Formula	System	Functional	Remark	ΔH(298 K) of reaction [eV]
reaction Ir(CH2CHCH2)(CO)3(g) + 1/4 N2H4(g) → Ir(s) + 3/2 C2H2(g) + 3 CO(g) + 3/2 H2(g) + 1/4 N2(g)	-	ωB97M-V with measured sublimation enthalpies	this method missed its lab check	3.84
the reaction MoCl4(g) + 4 SiH2I2(g) → MoSi2(s) + 2 SiCl2(g) + 8 HI(g)	-	CCSD(T) with measured sublimation enthalpies and rev-vdW-DF2's formation energy of the solid	-	2.47
the reaction 2 Ni(PF3)4(g) + 27 Al(CH3)3(g) + 57/2 H2(g) → Ni2Al3(s) + 24 Al(CH3)2F(g) + 33 CH4(g) + 8 PH3(g)	-	ωB97M(2) with measured sublimation enthalpies and rev-vdW-DF2's formation energy of the solid	the same calculation in ωB97M-V missed its lab check	-38.30
reaction Ni(tmeda)Cl2(g) + 1/2 Si2H6(g) → Ni(s) + tmeda(g) + SiCl2(g) + 3/2 H2(g)	tmeda: tetramethylethylenediamine	ωB97M-V with measured sublimation enthalpies	this method missed its lab check	0.91
the reaction CoCp2(g) → Co(s) + 5/3 C6H6(g)	-	ωB97M(2) with measured sublimation enthalpies	the same calculation in ωB97M-V missed its lab check	-0.42
reaction NiCp(NO)(g) + SiCl4(g) + 5 H2(g) → NiSi(s) + CpH(g) + 4 HCl(g) + NH3(g) + H2O(g)	-	ωB97M-V with measured sublimation enthalpies and rev-vdW-DF2's formation energy of the solid	this method missed its lab check	-2.55
reaction Pt(MeCp)(CH3)3(g) + 10 H2(g) → Pt(s) + 9 CH4(g)	-	ωB97M-V with measured sublimation enthalpies	this method missed its lab check	-9.67
reaction 1/2 Al(C2H5)3(g) + 1/2 [Cu(Me-amd)]2(g) → Cu(s) + 1/2 Al(Me-amd)(C2H5)2(g) + 1/2 HMe-amd(g) + 1/2 C2H4(g)	HMe-amd: N,N'-dimethylacetamidine, Me-amd: N,N'-dimethylacetamidinate	ωB97M-V with measured sublimation enthalpies	this method missed its lab check	-0.96